Simulation summary

At the LAK + Landauer transport level, the Σ13 (510)[001] symmetric tilt grain boundary in rock-salt TiN (remark: the same calculation in r2SCAN missed its lab check on pure metals' clean boundaries) shows a Sharvin-corrected specific resistance of 2.02 fΩ m², a mean electron reflection probability of 70.0 % and a G/A (Landauer) of 0.3475 ×10¹⁵ S/m².

At the r2SCAN + Landauer transport level, the Σ21 (111) twist grain boundary in fcc Ir (remark: this method missed its lab check) shows a Sharvin-corrected specific resistance of 0.443 fΩ m², a mean electron reflection probability of 45.6 % and a G/A (Landauer) of 1.030 ×10¹⁵ S/m².

According to PBEsol + Landauer transport, an interlayer of chlorine (7 atoms/nm²) sandwiched between two (0001) surfaces of C40-type VSi2 (bottom-to-top order, close-packed directions parallel) (remark: the same calculation in r2SCAN missed its lab check on sharp joins of pure metals; an idealized interface; its magnetic state is unsure) has a Sharvin-corrected specific resistance of 9.90 fΩ m², a mean electron reflection probability of 81.3 % and a G/A (Landauer) of 0.08206 ×10¹⁵ S/m².

According to r2SCAN + Landauer transport, the bcc W(110)/W(110) interface with 3.5 × 10¹⁴ Cl atoms/cm² between the two sides (bottom-to-top order, close-packed directions parallel) (remark: this method missed its lab check on sharp joins of pure metals; an idealized interface; a lower structure may exist) has a Sharvin-corrected specific resistance of 0.896 fΩ m², a mean electron reflection probability of 41.8 % and a G/A (Landauer) of 0.4661 ×10¹⁵ S/m².